Q: What does r2SCAN on r2SCAN+rVV10 geometries give for a surface Ir atom (bonded to 9 Ir, and to Si of the adsorbate; 0.1 Å above the adsorbate-free surface's top heavy atom) beside reacted SiMe3Cl (split into C3H9Si (on Ir) and Cl (on Ir)) on pristine iridium (111) substrate (adsorbed at an areal density of 0.98/nm²) (remark: other products may be lower)?
A: The net Bader charge of the iridium atom in the ground state is -0.52 e and the Bader charge on core-ionised Ir, counting the hole's positive charge is -0.64 e.